orthorhombic Y-Ir compound YIr (No. 62) by r2SCAN -> resistivity–mean free path product along the worst axis 117 ×10⁻¹⁶ Ω m²
V4ZnGeN2 (P-6m2) by r2SCAN -> resistivity–mean free path product along the worst axis 90.9 ×10⁻¹⁶ Ω m²
orthorhombic zirconium iridium silicide (Zr3Ir2Si3) (No. 63) by r2SCAN -> resistivity–mean free path product along the worst axis 18.5 ×10⁻¹⁶ Ω m²
monoclinic Sc-Hf-Co compound ScHfCo (No. 12) by r2SCAN -> resistivity–mean free path product along the worst axis 42.4 ×10⁻¹⁶ Ω m²